Calculated properties

bare Pt(111), one impact of a neutral 14.3 eV Xe atom, incident at 45° from the normal, on a line that passes 0.44 Å from Pt at the top and 1.89 Å from Pt at the top, slab at 0 K
functional: RPBE molecular dynamics
remark: not checked against measurements; one trajectory, not a mean
reflected Xe kinetic energy: 6.00 eV
fraction of incident energy retained by the reflected Xe: 42.0 %